Simulation summary

Calculations on randomly distributed O interstitials in rhodium aluminide (RhAl) (space group Pm-3m) (6.1 for every 100 atomic sites of the perfect crystal) with GGA-PBEsol yield a typical spacing from one oxygen atom to the closest other oxygen atom of 3.63 Å, a typical nearest-neighbor distance from O to Al of 1.80 Å, a typical nearest-neighbor distance from O to Rh of 2.07 Å, a typical spacing from one aluminum atom to the closest other aluminum atom of 2.91 Å, a typical nearest-neighbor distance from Al to Rh of 2.48 Å and a typical spacing from one rhodium atom to the closest other rhodium atom of 2.92 Å.
Calculations on randomly distributed O interstitials in Ni<sub>2</sub>Al<sub>3</sub> (space group P-3m1) (3.0 per 100 host sites, initial site from a DFT search) with GGA-PBEsol (remark: the interstitials may not be on their most stable site; many interstitials left their starting site) yield a typical spacing from one oxygen atom to the closest other oxygen atom of 4.40 Å, a typical nearest-neighbor distance from O to Ni of 1.93 Å, a typical nearest-neighbor distance from O to Al of 1.85 Å, a typical spacing from one nickel atom to the closest other nickel atom of 2.70 Å, a typical nearest-neighbor distance from Ni to Al of 2.41 Å and a typical spacing from one aluminum atom to the closest other aluminum atom of 2.72 Å.
Calculations on randomly distributed O interstitials in iridium (Ir) (space group Fm-3m) (2.9 for every 100 atomic sites of the perfect crystal) with GGA-PBEsol yield a typical spacing from one oxygen atom to the closest other oxygen atom of 5.03 Å, a typical nearest-neighbor distance from O to Ir of 1.95 Å and a typical spacing from one iridium atom to the closest other iridium atom of 2.68 Å.